First-principles data

| Formula | Symmetry | Case | Functional | Remark | Result | measured |
|---|---|---|---|---|---|---|
| SrSnO<sub>3</sub> (strontium stannate) | Imma, orthorhombic | Ag on the Sn site, 12.5% Ag-doped | r²SCAN+rVV10 | - | calculated widest gap in the density of states around E<sub>F</sub> 1.400 eV; calculated HOMO-LUMO gap 0.370 eV | undoped SrSnO3 (Pnma): band gap 3.93 eV |
| Fe2Co2Ni | R3m | (11-20) surface, 7.4 Å film | HSE12s | - | calculated band-gap energy 0.00 eV | - |
| BiGaSr | Pnma, orthorhombic | - | MS1 | - | average DOS within approximately ±0.4 eV of the Fermi level 0.203 states/eV per atom | - |
| (001)-oriented RhNb surface | Pmma, orthorhombic | thickness t = 4.8 Å | HSE06 | doubtful: it includes the strain energy of another functional's geometry | surface energy γ 2.18 J/m^2 | - |
| RhAgF<sub>4</sub> | P2<sub>1</sub>/c, monoclinic | Co on the Rh site, 1 of 4 replaced | r2SCAN | - | cell spin magnetic moment 3.919 Bohr magnetons; maximum site-projected spin moment 2.979 Bohr magnetons | - |
| Ni<sub>3</sub>Co | R-3m, rhombohedral | - | HSE06 | - | magnetization M 1.10 Bohr magnetons per atom | Co0.25Ni0.75 (alloy, Fm-3m): saturation moment per atom 0.89 μB |
| AsP<sub>3</sub> | Cm, monoclinic | two-dimensional (2D) nanosheet, 3L | MVS | doubtful | valence band maximum below the vacuum level 5.85 eV | - |
| Hf6Zr2Mn | P-62m | Ta substituting for Zr, 1 in 6 | r2SCAN | - | substitutional energy 0.23 eV | - |
| PdGeSe4 | P-1 | Sb substituting for Ge, 1 in 6 | BEEF-vdW | - | average DOS within approximately ±0.4 eV of the Fermi level 0.380 states/eV per atom | - |
| Co<sub>6</sub>NbTi<sub>5</sub> | Immm, orthorhombic | - | N12 | doubtful: it includes the strain energy of another functional's geometry | formation energy per atom -0.35 eV atom⁻¹ | - |
| (11-20)-oriented Zn<sub>3</sub>BeSe<sub>4</sub> surface | R3m, rhombohedral | thickness t = 7.8 Å | HSE06 | - | surface energy γ 0.32 J/m^2 | - |
| Ca3Cu2O4Br2 | I4/mmm | neutral Ca vacancy (8-fold site), 33-atom cell | r²SCAN+D3(BJ) | - | average DOS within approximately ±0.4 eV of the Fermi level 0.192 states/eV per atom | - |
| Mg6YSc3Co4 | Cm | - | HSE06 | doubtful: the reference from which the result counts may be unsound | mixing energy relative to Mg<sub>3</sub>Y<sub>2</sub>Co<sub>2</sub> and Mg<sub>3</sub>Sc<sub>2</sub>Co<sub>2</sub> in the Cmmm structure 10.37 meV per atom | - |
| InAgCa<sub>2</sub> | Pmma, orthorhombic | - | PBEsol | - | a 5.234 angstrom; b lattice parameter 3.729 angstrom; length of lattice vector c 10.54 angstrom; density ρ 4.888 g/cm3; avg. NN distance r<sub>NN</sub> 3.164 angstrom; closest atom–atom distance 3.142 angstrom | - |
| ZnCd<sub>5</sub>S<sub>2</sub>Te<sub>4</sub> | P1, triclinic | I on the Te site (site 3 of 4), 1 of 8 replaced | LDA | doubtful: it includes the strain energy of another functional's geometry | substitutional energy 0.39 eV | - |
| γ-MoC | P-6m2 | - | r2SCAN | - | average DOS within approximately ±0.4 eV of the Fermi level 0.209 states/eV per atom; Voigt–Reuss–Hill shear modulus 258.1 GPa; VRH-averaged elastic modulus E 626.3 GPa; C<sub>11</sub> 655.5 GPa; C<sub>12</sub> 212.3 GPa; C<sub>13</sub> 165.4 GPa | - |